When HF2⁻-mediated Si–N bond scission in aqueous solution at a SiH-NH vertex of the Si4(NH)6 cage (silicon nitride cluster model, H on the other vertices) (3 further explicit waters, etchant at 1 mol/L, associative path) is calculated with PBE0-D3(BJ)/SMD//B3LYP-D4 (remark: this method missed its lab check), the free energy of the pre-reaction complex with respect to the isolated reactants at 25 °C is 21.5 kJ mol⁻¹, the relative Gibbs energy of TS1 (Si-F formation, 25 °C, separated reactants taken as zero) is 35.9 kJ mol⁻¹, the G(adduct intermediate) − G(separated reactants) at 25 °C is -23.0 kJ mol⁻¹ and the free energy of the product complex with respect to the isolated reactants at 25 °C is -87.2 kJ mol⁻¹.
When the breaking of the Si-N bond by F⁻(aq) in silicon nitride modeled as the cluster SiH(OH)2-NHSiH3 (3 further explicit waters, etchant at 1 mol/L, associative path) is calculated with PBE0-D3(BJ)/SMD//B3LYP-D4 (remark: this method missed its lab check), the free energy of the pre-reaction complex with respect to the isolated reactants at 25 °C is 14.5 kJ mol⁻¹, the relative Gibbs energy of TS1 (Si-F formation, 25 °C, separated reactants taken as zero) is 38.5 kJ mol⁻¹, the ΔG for forming the first intermediate, an adduct, from the separate reactants at 25 °C is 32.5 kJ mol⁻¹, the ΔG(separated reactants → TS2) at 25 °C (H transfer) is 57.8 kJ mol⁻¹, the ΔG(separated reactants → adduct Int2) at 25 °C is 50.7 kJ mol⁻¹ and the free energy of the product complex with respect to the isolated reactants at 25 °C is -0.4 kJ mol⁻¹.
We ran PBE0-D3(BJ)/SMD//B3LYP-D4 on the aqueous cleavage of the Ge-O bond of GeH2(GeH3)-OH (a cluster model of germanium) by H2O2 (keeping its O-O bond) (3 further explicit waters, etchant at 1 mol/L, associative path) (remark: this method missed its lab check) and found that its free energy of the pre-reaction complex with respect to the isolated reactants at 25 °C is 15.8 kJ mol⁻¹, its G(adduct intermediate) − G(separated reactants) at 25 °C is 91.9 kJ mol⁻¹ and its free energy of the product complex with respect to the isolated reactants at 25 °C is 18.9 kJ mol⁻¹.
We ran PBE0-D3(BJ)/SMD//B3LYP-D4 on the aqueous cleavage of the Al-O bond of [Al(OH)3-OSi(OH)3]⁻ (a cluster model of a silicate of Al) by HF with H3O⁺ (3 further explicit waters, etchant at 1 mol/L, its parts already together, a path on which the metal first binds the new group) (remark: this method missed its lab check; includes the metal's uptake of water; the metal may hold too few waters; forms with a further bridge, which can be much lower, were left out) and found that its free energy of the pre-reaction complex with respect to the isolated reactants at 25 °C is -50.1 kJ mol⁻¹, its relative Gibbs energy of TS1 (Al-F formation, 25 °C, separated reactants taken as zero) is -15.0 kJ mol⁻¹, its Gibbs energy change at 25 °C from the separated reactants to the first intermediate (bond uncleaved, metal bearing a new group other than water) is -82.3 kJ mol⁻¹, its Gibbs free energy change at 25 °C from the separated reactants to the second intermediate, with the bond intact and a new non-water ligand on the metal center is -47.2 kJ mol⁻¹, its ΔG(TS3, Al–O cleavage) vs. separated reactants at 25 °C is -33.9 kJ mol⁻¹ and its free energy of the product complex with respect to the isolated reactants at 25 °C is -66.6 kJ mol⁻¹.
We ran ωB97M-V/C-PCM//B3LYP-D4 on the aqueous cleavage of the Si-O bond of Si(OSiH3)(CH3)2-OSiH3 (a cluster model of a low-k organosilicate) by OH⁻ (3 further explicit waters, etchant at 1 mol/L, associative path) (remark: this method missed its lab check) and found that its free energy of the pre-reaction complex with respect to the isolated reactants at 25 °C is 43.2 kJ mol⁻¹, its relative Gibbs energy of TS1 (Si-O formation, 25 °C, separated reactants taken as zero) is 60.7 kJ mol⁻¹, its G(adduct intermediate) − G(separated reactants) at 25 °C is 41.2 kJ mol⁻¹, its G(TS2) − G(separated reactants) for the Si–O bond-breaking step at 25 °C is 51.3 kJ mol⁻¹ and its free energy of the product complex with respect to the isolated reactants at 25 °C is 1.5 kJ mol⁻¹.
We ran PBE0-D3(BJ)/SMD//B3LYP-D4 on the aqueous cleavage of the B-N bond of B(OH)2-NHB(NH2)2 (a cluster model of boron nitride) by water (3 further explicit waters, in pure water, associative path) (remark: this method missed its lab check) and found that its free energy of the pre-reaction complex with respect to the isolated reactants at 25 °C is 17.0 kJ mol⁻¹, its ΔG for forming the first intermediate, an adduct, from the separate reactants at 25 °C is 58.2 kJ mol⁻¹, its G_rel of the 2nd TS (3 H transfers, T = 25 °C, zero at isolated reactants) is 77.6 kJ mol⁻¹, its ΔG(separated reactants → adduct Int2) at 25 °C is 11.0 kJ mol⁻¹, its ΔG(TS3, B–N cleavage) vs. separated reactants at 25 °C is 22.8 kJ mol⁻¹ and its free energy of the product complex with respect to the isolated reactants at 25 °C is -11.5 kJ mol⁻¹.
When acid-mediated hydrolysis of the silicon–fluorine bond by aqueous H3O⁺ on a halogen-etched silicon surface modeled as a Si(SiH3)3–F cluster (3 further explicit waters, etchant at 1 mol/L, direct path with no adduct) is calculated with r²SCAN-D4/SMD//B3LYP-D4 (remark: this method missed its lab check; probably too high, as the hydronium must stay beside the bond), the free energy of the pre-reaction complex with respect to the isolated reactants at 25 °C is 34.1 kJ mol⁻¹ and the free energy of the product complex with respect to the isolated reactants at 25 °C is 55.1 kJ mol⁻¹.
We ran ωB97M-V/C-PCM//B3LYP-D4 on the oxidation of the Ge–Si bond in the SiGe cluster model GeH(SiH3)F-SiH3 by H2O2 in aqueous solution (3 further explicit waters, etchant at 1 mol/L, multistep oxidation) (remark: this method missed its lab check) and found that its free energy of the pre-reaction complex with respect to the isolated reactants at 25 °C is 23.3 kJ mol⁻¹, its relative Gibbs free energy of Int1 (bond unbroken, 25 °C, separated reactants = 0) is 81.6 kJ mol⁻¹, its G_rel of Int2 (bond cleaved without replacement, T = 25 °C, isolated reactants as zero) is 71.8 kJ mol⁻¹, its Gibbs energy of the third transition state relative to the separated reactants (Ge-O forms, O-O breaks and 2 H transfers, 25 °C) is 106.3 kJ/mol and its free energy of the product complex with respect to the isolated reactants at 25 °C is -432.1 kJ mol⁻¹.
We ran ωB97M-V/SMD//B3LYP-D4 on the aqueous cleavage of the Si-O bond of SiF3-OSi(OH)3 (a cluster model of SiO2) by H2SO4 (3 further explicit waters, etchant at 1 mol/L, its parts already together, associative path) (remark: this method missed its lab check) and found that its free energy of the pre-reaction complex with respect to the isolated reactants at 25 °C is 10.9 kJ mol⁻¹, its ΔG for forming the first intermediate, an adduct, from the separate reactants at 25 °C is 22.7 kJ mol⁻¹, its relative free energy of TS2 at 25 °C (Si-O bond formation, separated reactants taken as zero) is 53.2 kJ mol⁻¹, its ΔG(separated reactants → adduct Int2) at 25 °C is 38.9 kJ mol⁻¹, its relative Gibbs energy of intermediate 3 (adduct, 25 °C, separated reactants = 0) is 47.6 kJ mol⁻¹ and its fourth transition-state free energy with respect to infinitely separated reactants (silicon–oxygen bond cleavage, 25 °C) is 58.3 kJ mol⁻¹.
When the aqueous cleavage of the Ge-O bond of GeH(GeH3)2-OH (a cluster model of germanium) by HF2⁻ (3 further explicit waters, etchant at 1 mol/L, associative path) is calculated with PBE0-D3(BJ)/SMD//B3LYP-D4 (remark: this method missed its lab check), the free energy of the pre-reaction complex with respect to the isolated reactants at 25 °C is 19.0 kJ mol⁻¹, the Gibbs free energy of the first transition state (Ge-F bond formation and 2 H transfers) relative to the separated reactants at 25 °C is 48.4 kJ mol⁻¹, the ΔG for forming the first intermediate, an adduct, from the separate reactants at 25 °C is 43.0 kJ mol⁻¹, the G_rel of the 2nd TS (2 H transfers, T = 25 °C, zero at isolated reactants) is 52.9 kJ mol⁻¹, the ΔG(separated reactants → adduct Int2) at 25 °C is 30.0 kJ mol⁻¹ and the free energy of the product complex with respect to the isolated reactants at 25 °C is 22.0 kJ mol⁻¹.
When the NH3-assisted Si-O hydrolysis step in aqueous etching of SiO2 (modeled by the SiF3-OSi(OH)3 cluster) (3 further explicit waters, etchant at 1 mol/L, associative path) is calculated with PBE0-D3(BJ)/SMD//B3LYP-D4 (remark: this method missed its lab check), the free energy of the pre-reaction complex with respect to the isolated reactants at 25 °C is -3.8 kJ mol⁻¹, the relative Gibbs energy of TS1 (Si-O formation, 25 °C, separated reactants taken as zero) is 11.5 kJ mol⁻¹, the ΔG for forming the first intermediate, an adduct, from the separate reactants at 25 °C is 3.1 kJ mol⁻¹, the G_rel of the 2nd TS (2 H transfers, T = 25 °C, zero at isolated reactants) is 2.3 kJ mol⁻¹, the ΔG(separated reactants → adduct Int2) at 25 °C is -48.7 kJ mol⁻¹ and the Gibbs free energy of TS3 (Si-O bond formation) relative to the separated reactants at 25 °C is -11.0 kJ mol⁻¹.
When the aqueous cleavage of the Si-Si bond of SiH(OSiH3)2-SiH3 (a cluster model of silicon's native oxide) by F⁻ (3 further explicit waters, etchant at 1 mol/L, associative path) is calculated with ωB97M-V/C-PCM//B3LYP-D4 (remark: this method missed its lab check), the free energy of the pre-reaction complex with respect to the isolated reactants at 25 °C is 29.5 kJ mol⁻¹, the relative Gibbs energy of TS1 (Si-F formation, 25 °C, separated reactants taken as zero) is 39.5 kJ mol⁻¹, the ΔG for forming the first intermediate, an adduct, from the separate reactants at 25 °C is 18.1 kJ mol⁻¹, the ΔG(separated reactants → Int2) at 25 °C, with the bond cleaved and a new substituent on the central atom is 33.8 kJ mol⁻¹, the Gibbs free energy of TS3 (Si-O bond formation) relative to the separated reactants at 25 °C is 41.8 kJ mol⁻¹ and the relative Gibbs energy of IM3 at 25 °C (bond broken, new group bound to the center, separated reactants = 0) is 40.0 kJ mol⁻¹.
We ran ωB97M-V/C-PCM//B3LYP-D4 on HCl-mediated Ga–N bond scission in the GaN model cluster Ga(OH)2(H2O)-NH2 in water (3 further explicit waters, etchant at 1 mol/L, its parts already together, a path on which the metal first binds the new group) (remark: this method missed its lab check; includes the metal's uptake of water; the metal may hold too few waters) and found that its free energy of the pre-reaction complex with respect to the isolated reactants at 25 °C is -25.0 kJ mol⁻¹, its relative Gibbs energy of TS1 (Ga-Cl formation, 25 °C, separated reactants taken as zero) is -26.5 kJ mol⁻¹, its Gibbs free energy of the intermediate (bond intact, new non-water ligand on the metal) relative to the separated reactants at 25 °C is -42.9 kJ mol⁻¹, its G(TS2) − G(separated reactants) for the Ga–N bond-breaking step at 25 °C is -7.5 kJ mol⁻¹ and its free energy of the product complex with respect to the isolated reactants at 25 °C is -55.4 kJ mol⁻¹.
We ran ωB97M-V/C-PCM//B3LYP-D4 on the aqueous cleavage of the Ti-N bond of Ti(OH)3-NHTi(OH)3 (a cluster model of the oxidised surface of a nitride of Ti) by HF2⁻ (3 further explicit waters, etchant at 1 mol/L, a path on which the metal first binds the new group) (remark: this method missed its lab check; includes the metal's uptake of water; the metal may hold too few waters; forms with a further bridge, which can be much lower, were left out) and found that its free energy of the pre-reaction complex with respect to the isolated reactants at 25 °C is -3.4 kJ mol⁻¹, its relative Gibbs energy of TS1 (Ti-F formation, 25 °C, separated reactants taken as zero) is 7.7 kJ mol⁻¹, its Gibbs energy change at 25 °C from the separated reactants to the first intermediate (bond uncleaved, metal bearing a new group other than water) is -44.8 kJ mol⁻¹, its relative free energy of TS2 at 25 °C (Ti-F bond formation, separated reactants taken as zero) is -38.0 kJ mol⁻¹, its Gibbs free energy change at 25 °C from the separated reactants to the second intermediate, with the bond intact and a new non-water ligand on the metal center is -90.4 kJ mol⁻¹ and its ΔG(TS3, Ti–N cleavage) vs. separated reactants at 25 °C is -63.2 kJ mol⁻¹.
When the aqueous cleavage of the Si-N bond of Si(OH)3-NH2 (a cluster model of silicon nitride) by OH⁻ with N(CH3)4⁺ (3 further explicit waters, etchant at 1 mol/L, its parts already together, associative path) is calculated with LC-ωPBE-D3(BJ)/SMD//B3LYP-D4 (remark: this method missed its lab check), the free energy of the pre-reaction complex with respect to the isolated reactants at 25 °C is -7.1 kJ mol⁻¹, the relative Gibbs energy of TS1 (Si-O formation, 25 °C, separated reactants taken as zero) is 42.9 kJ mol⁻¹, the ΔG for forming the first intermediate, an adduct, from the separate reactants at 25 °C is 22.4 kJ mol⁻¹, the ΔG(separated reactants → TS2) at 25 °C (H transfer) is 27.4 kJ mol⁻¹, the ΔG(separated reactants → adduct Int2) at 25 °C is 2.3 kJ mol⁻¹ and the relative Gibbs energy of intermediate 3 (adduct, 25 °C, separated reactants = 0) is -6.4 kJ mol⁻¹.
When F⁻-induced Sc–O bond scission in the Sc2O3 model cluster ScF2(H2O)-OSc(OH)2(H2O) in water (3 further explicit waters, etchant at 1 mol/L, a path on which the metal first binds the new group) is calculated with ωB97M-V/C-PCM//B3LYP-D4 (remark: this method missed its lab check; includes the metal's uptake of water; the metal may hold too few waters; forms with a further bridge, which can be much lower, were left out), the free energy of the pre-reaction complex with respect to the isolated reactants at 25 °C is -94.0 kJ mol⁻¹, the relative Gibbs energy of TS1 (Sc-F formation, 25 °C, separated reactants taken as zero) is -81.7 kJ mol⁻¹, the Gibbs free energy of the intermediate (bond intact, new non-water ligand on the metal) relative to the separated reactants at 25 °C is -142.0 kJ mol⁻¹, the G(TS2) − G(separated reactants) for the Sc–O bond-breaking step at 25 °C is -77.3 kJ mol⁻¹ and the free energy of the product complex with respect to the isolated reactants at 25 °C is -104.5 kJ mol⁻¹.
When aq. HO2⁻ oxidation of SiF3-SnH3 (Si-Sn bond, cluster model for SiGeSn) (3 further explicit waters, etchant at 1 mol/L, multistep oxidation) is calculated with PBE0-D3(BJ)/SMD//B3LYP-D4 (remark: this method missed its lab check), the free energy of the pre-reaction complex with respect to the isolated reactants at 25 °C is 23.7 kJ mol⁻¹, the G_rel of the Si–O bond-forming, H-transfer transition state TS1 (25 °C, zero at separated reactants) is 25.9 kJ mol⁻¹, the ΔG for forming the first intermediate, an adduct, from the separate reactants at 25 °C is -53.7 kJ mol⁻¹, the G(TS2) − G(separated reactants) for the Si–Sn bond-breaking step at 25 °C is -34.1 kJ mol⁻¹, the ΔG(separated reactants → Int2) at 25 °C, with the bond cleaved and a new substituent on the central atom is -61.5 kJ mol⁻¹ and the relative Gibbs energy of IM3 at 25 °C (bond broken, new group bound to the center, separated reactants = 0) is -43.6 kJ mol⁻¹.
When the aqueous oxidation of the Si-Si bond of SiH2(SiH3)-SiH3 (a cluster model of silicon) by H2O2 (3 further explicit waters, etchant at 1 mol/L, multistep oxidation) is calculated with PBE0-D3(BJ)/SMD//B3LYP-D4 (remark: this method missed its lab check), the free energy of the pre-reaction complex with respect to the isolated reactants at 25 °C is 29.9 kJ mol⁻¹, the Gibbs free energy of the first transition state (Si-O bond formation and 2 H transfers) relative to the separated reactants at 25 °C is 105.4 kJ mol⁻¹, the Gibbs energy change on forming the intermediate (bond not yet broken) from the isolated reactants at 25 °C is 104.3 kJ mol⁻¹, the G_rel of TS2 (Si–O formation + Si–Si scission + O–O scission + H transfer, 25 °C, zero at isolated reactants) is 119.3 kJ mol⁻¹ and the free energy of the product complex with respect to the isolated reactants at 25 °C is -438.4 kJ mol⁻¹.
We ran ωB97M-V/SMD//B3LYP-D4 on the aqueous cleavage of the Zn-O bond of Zn(OH)(H2O)2-OIn(OH)2(H2O) (a cluster model of an oxide of In, Ga, Zn or Sn, such as IGZO or ITO) by HF (3 further explicit waters, etchant at 1 mol/L, a path on which the metal first binds the new group) (remark: this method missed its lab check; includes the metal's uptake of water; the metal may hold too few waters; forms with a further bridge, which can be much lower, were left out) and found that its free energy of the pre-reaction complex with respect to the isolated reactants at 25 °C is -18.7 kJ mol⁻¹, its relative Gibbs energy of TS1 (Zn-F formation, 25 °C, separated reactants taken as zero) is -11.6 kJ mol⁻¹, its Gibbs free energy of the intermediate (bond intact, new non-water ligand on the metal) relative to the separated reactants at 25 °C is -39.2 kJ mol⁻¹, its G(TS2) − G(separated reactants) for the Zn–O bond-breaking step at 25 °C is -3.6 kJ mol⁻¹ and its free energy of the product complex with respect to the isolated reactants at 25 °C is -14.4 kJ mol⁻¹.
We ran LC-ωPBE-D3(BJ)/SMD//B3LYP-D4 on hydrolysis of the Ge–O bond of GeF3-OSiH3 (a cluster model of SiGe oxide) in aqueous solution (3 further explicit waters, in pure water, associative path) (remark: this method missed its lab check) and found that its free energy of the pre-reaction complex with respect to the isolated reactants at 25 °C is 24.8 kJ mol⁻¹, its ΔG for forming the first intermediate, an adduct, from the separate reactants at 25 °C is -32.1 kJ mol⁻¹, its relative free energy of TS2 at 25 °C (Ge-O bond formation, separated reactants taken as zero) is -19.3 kJ mol⁻¹, its ΔG(separated reactants → adduct Int2) at 25 °C is -47.9 kJ mol⁻¹, its ΔG‡ of TS3 (step with 2 H transfers) with respect to the separated reactants at 25 °C is -22.6 kJ mol⁻¹ and its relative Gibbs energy of intermediate 3 (adduct, 25 °C, separated reactants = 0) is -29.7 kJ mol⁻¹.
When the aqueous cleavage of the Si-N bond of Si(OH)3-N(CH3)2 (a cluster model of SiCN) by HF with H3O⁺ (3 further explicit waters, etchant at 1 mol/L, its parts already together, associative path) is calculated with ωB97M-V/SMD//B3LYP-D4 (remark: this method missed its lab check), the free energy of the pre-reaction complex with respect to the isolated reactants at 25 °C is -40.2 kJ mol⁻¹, the G_rel of the Si–F bond-forming, H-transfer transition state TS1 (25 °C, zero at separated reactants) is -23.4 kJ mol⁻¹, the G(adduct intermediate) − G(separated reactants) at 25 °C is -73.1 kJ mol⁻¹, the Gibbs free energy ΔG at 25 °C of the second transition state, in which the Si–N bond breaks and H is transferred, referenced to infinitely separated reactants is -40.6 kJ mol⁻¹ and the free energy of the product complex with respect to the isolated reactants at 25 °C is -132.1 kJ mol⁻¹.
When the scission of the Si-N bond of Si(OH)3-NHSi(OH)3 (a Si3N4 model cluster) by OH⁻ in aqueous solution (3 further explicit waters, etchant at 1 mol/L, associative path) is calculated with ωB97M-V/SMD//B3LYP-D4 (remark: this method missed its lab check), the free energy of the pre-reaction complex with respect to the isolated reactants at 25 °C is -15.8 kJ mol⁻¹, the G_rel of the Si–O bond-forming, H-transfer transition state TS1 (25 °C, zero at separated reactants) is 28.4 kJ mol⁻¹, the ΔG for forming the first intermediate, an adduct, from the separate reactants at 25 °C is 2.6 kJ mol⁻¹, the ΔG(separated reactants → TS2) at 25 °C (H transfer) is 31.6 kJ mol⁻¹, the ΔG(separated reactants → adduct Int2) at 25 °C is -12.4 kJ mol⁻¹ and the ΔG(TS3, Si–N cleavage) vs. separated reactants at 25 °C is -11.4 kJ mol⁻¹.
When the aqueous Si(OSiH3)F2-OSiH3 + H2PO4⁻ reaction (Si–O cleavage, SiO2 cluster model) (3 further explicit waters, etchant at 1 mol/L, associative path) is calculated with ωB97M-V/C-PCM//B3LYP-D4 (remark: this method missed its lab check), the free energy of the pre-reaction complex with respect to the isolated reactants at 25 °C is 19.7 kJ mol⁻¹, the ΔG for forming the first intermediate, an adduct, from the separate reactants at 25 °C is -3.0 kJ mol⁻¹, the relative free energy of TS2 at 25 °C (Si-O bond formation, separated reactants taken as zero) is 25.9 kJ mol⁻¹, the ΔG(separated reactants → adduct Int2) at 25 °C is 9.7 kJ mol⁻¹, the relative Gibbs energy of intermediate 3 (adduct, 25 °C, separated reactants = 0) is 38.6 kJ mol⁻¹ and the free energy ΔG of the fourth reaction intermediate referenced to infinitely separated reactants (adduct, 25 °C) is 27.7 kJ mol⁻¹.
When the aqueous cleavage of the Hf-O bond of Hf(OH)3-OHf(OH)3 (a cluster model of HfO2) by OH⁻ (2 further explicit waters, etchant at 1 mol/L, hydrolysis) is calculated with LC-ωPBE-D3(BJ)/SMD//B3LYP-D4 (remark: this method missed its lab check; includes the metal's uptake of water; the metal may hold too few waters; forms with a further bridge, which can be much lower, were left out), the free energy of the pre-reaction complex with respect to the isolated reactants at 25 °C is -114.7 kJ mol⁻¹, the ΔGTS relative to the free reactants for Hf–O bond scission at 25 °C is -57.4 kJ mol⁻¹ and the free energy of the product complex with respect to the isolated reactants at 25 °C is -68.9 kJ mol⁻¹.
We ran ωB97M-V/SMD//B3LYP-D4 on Si-O bond breaking by OH⁻ in the water-solvated Si(CH3)3-OSiH3 cluster model of a low-permittivity organosilicate (3 further explicit waters, etchant at 1 mol/L, associative path) (remark: this method missed its lab check) and found that its free energy of the pre-reaction complex with respect to the isolated reactants at 25 °C is 35.8 kJ mol⁻¹, its relative Gibbs energy of TS1 (Si-O formation, 25 °C, separated reactants taken as zero) is 71.2 kJ mol⁻¹, its G(adduct intermediate) − G(separated reactants) at 25 °C is 62.7 kJ mol⁻¹, its G(TS2) − G(separated reactants) for the Si–O bond-breaking step at 25 °C is 65.4 kJ mol⁻¹ and its free energy of the product complex with respect to the isolated reactants at 25 °C is 2.6 kJ mol⁻¹.
When HF-induced Si–O bond rupture in aqueous solution for the borosilicate glass model SiF3-OB(OH)2 (3 further explicit waters, etchant at 1 mol/L, associative path) is calculated with PBE0-D3(BJ)/SMD//B3LYP-D4 (remark: this method missed its lab check), the free energy of the pre-reaction complex with respect to the isolated reactants at 25 °C is 26.3 kJ mol⁻¹, the G_rel of the Si–F bond-forming, H-transfer transition state TS1 (25 °C, zero at separated reactants) is 33.2 kJ mol⁻¹, the ΔG for forming the first intermediate, an adduct, from the separate reactants at 25 °C is -4.4 kJ mol⁻¹, the Gibbs free energy of TS2 (Si–O bond formation with H transfer) relative to the separated reactants at 25 °C is 28.8 kJ mol⁻¹, the ΔG(separated reactants → adduct Int2) at 25 °C is 9.7 kJ mol⁻¹ and the relative Gibbs energy of intermediate 3 (adduct, 25 °C, separated reactants = 0) is 0.0 kJ mol⁻¹.
When the aqueous cleavage of the Si-O bond of Si-OH at a corner of the cage Si4O6, whose other corners bear H (a cluster model of SiO2) by H3PO4 (3 further explicit waters, etchant at 1 mol/L, associative path) is calculated with PBE0-D3(BJ)/SMD//B3LYP-D4 (remark: this method missed its lab check), the free energy of the pre-reaction complex with respect to the isolated reactants at 25 °C is 9.2 kJ mol⁻¹, the ΔG for forming the first intermediate, an adduct, from the separate reactants at 25 °C is 29.3 kJ mol⁻¹, the ΔG(separated reactants → TS2) at 25 °C (H transfer) is 37.5 kJ mol⁻¹, the ΔG(separated reactants → adduct Int2) at 25 °C is 38.9 kJ mol⁻¹, the ΔG(TS3, Si–O cleavage) vs. separated reactants at 25 °C is 50.0 kJ mol⁻¹ and the free energy of the product complex with respect to the isolated reactants at 25 °C is 28.3 kJ mol⁻¹.
When water-induced Si–O bond scission of SiF3-OH in aqueous medium (3 further explicit waters, in pure water, associative path) is calculated with PBE0-D3(BJ)/SMD//B3LYP-D4 (remark: this method missed its lab check), the free energy of the pre-reaction complex with respect to the isolated reactants at 25 °C is 7.0 kJ mol⁻¹, the relative Gibbs energy of TS1 (Si-O formation, 25 °C, separated reactants taken as zero) is 15.5 kJ mol⁻¹, the ΔG for forming the first intermediate, an adduct, from the separate reactants at 25 °C is 6.1 kJ mol⁻¹, the ΔG(separated reactants → adduct Int2) at 25 °C is 6.9 kJ mol⁻¹, the G_rel of the 3rd TS (H transfer, T = 25 °C, zero at separated reactants) is 6.6 kJ mol⁻¹ and the relative Gibbs energy of intermediate 3 (adduct, 25 °C, separated reactants = 0) is 8.3 kJ mol⁻¹.
When HF-mediated Si–N bond breaking with H3O⁺ participation in the Si(NH2)3-NHSiH3 cluster model of SiN_x in aqueous media (3 further explicit waters, etchant at 1 mol/L, its parts already together, associative path) is calculated with r²SCAN-D4/SMD//B3LYP-D4 (remark: this method missed its lab check), the free energy of the pre-reaction complex with respect to the isolated reactants at 25 °C is -39.8 kJ mol⁻¹, the relative Gibbs energy of TS1 (Si-F formation, 25 °C, separated reactants taken as zero) is -25.5 kJ mol⁻¹, the ΔG for forming the first intermediate, an adduct, from the separate reactants at 25 °C is -111.1 kJ mol⁻¹, the relative free energy of TS2 at 25 °C (Si-O bond formation, separated reactants taken as zero) is -78.7 kJ mol⁻¹, the ΔG(separated reactants → adduct Int2) at 25 °C is -90.9 kJ mol⁻¹ and the ΔG‡ of TS3 (step with 2 H transfers) with respect to the separated reactants at 25 °C is -92.1 kJ mol⁻¹.
When the aqueous cleavage of the Si-O bond of Si(CH3)3-OSi(OH)3 (a cluster model of a silylated oxide or low-k film) by water (helped by NH4⁺) (3 further explicit waters, etchant at 1 mol/L, direct path with no adduct) is calculated with LC-ωPBE-D3(BJ)/SMD//B3LYP-D4 (remark: this method missed its lab check), the free energy of the pre-reaction complex with respect to the isolated reactants at 25 °C is 21.9 kJ mol⁻¹, the free energy of activation (ΔG‡) measured from the separate reactants for replacing one Si-O bond by a new Si-O bond with 2 hydrogen transfers at 25 °C is 130.7 kJ mol⁻¹ and the free energy of the product complex with respect to the isolated reactants at 25 °C is 36.7 kJ mol⁻¹.
We ran ωB97M-V/C-PCM//B3LYP-D4 on H2SO4-mediated Si–N bond cleavage in the Si(NHSiH3)2F-NHSiH3 cluster model of SiN_x in water (3 further explicit waters, etchant at 1 mol/L, its parts already together, associative path) (remark: this method missed its lab check) and found that its free energy of the pre-reaction complex with respect to the isolated reactants at 25 °C is 7.3 kJ mol⁻¹, its Gibbs free energy of the first transition state (Si-O bond formation and 2 H transfers) relative to the separated reactants at 25 °C is 13.4 kJ mol⁻¹, its G(adduct intermediate) − G(separated reactants) at 25 °C is 4.2 kJ mol⁻¹, its G(TS2) − G(separated reactants) for the Si–N bond-breaking step at 25 °C is 15.1 kJ mol⁻¹ and its free energy of the product complex with respect to the isolated reactants at 25 °C is -65.4 kJ mol⁻¹.
When Si-O bond breaking by HF(aq) plus H3O⁺(aq) in SiO2 modeled as a Si(OSiH3)F2-OSiH3 cluster (3 further explicit waters, etchant at 1 mol/L, its parts already together, associative path) is calculated with LC-ωPBE-D3(BJ)/SMD//B3LYP-D4 (remark: this method missed its lab check), the free energy of the pre-reaction complex with respect to the isolated reactants at 25 °C is 35.7 kJ mol⁻¹, the G_rel of the Si–F bond-forming, H-transfer transition state TS1 (25 °C, zero at separated reactants) is 53.2 kJ mol⁻¹, the ΔG for forming the first intermediate, an adduct, from the separate reactants at 25 °C is 46.9 kJ mol⁻¹, the ΔG(separated reactants → TS2) at 25 °C (H transfer) is 47.6 kJ mol⁻¹, the ΔG(separated reactants → adduct Int2) at 25 °C is 47.4 kJ mol⁻¹ and the ΔG(TS3, Si–O cleavage) vs. separated reactants at 25 °C is 53.2 kJ mol⁻¹.